DFT results

Compound; Symmetry; System; Method; Remark; Result
MgI₂; -; Br-on-I substitution in a sheet, 1 in 24; HSE06; -; electron affinity (EA) 2.5 eV
alpha-GeTe; R3m; neutral Te on the Ge site, 32-atom cell; r²SCAN; doubtful; "total magnetization of the cell 0.248 μB; maximum local spin moment 0.062 μB"